{"formula": "a-SiO2 with 4.1 surface OH sites per nm²", "case": "band of the O-H stretch of OH bonded to Si (2 modes per cell) at the reacting site after the step O-H* + O-HfBr3* → (O)2HfBr2* + HBr (earlier: HfBr4 binds at O-H and loses Br as HBr), simulation cell of 1.5 nm²", "xc": "rev-vdW-DF2", "remark": "such values missed their lab check in r2SCAN+rVV10; one small patch, and a learned potential made the glass; the product may have lower forms", "harmonic wavenumber (intensity-weighted mean) [cm-1]": 3688}